Simulation summary

crystal & symmetry & functional & high-frequency dielectric constant ε$_{∞}$ \\
\hline
Au1 Li1 S1 & Cmcm, orthorhombic & r²SCAN & 6.04 \\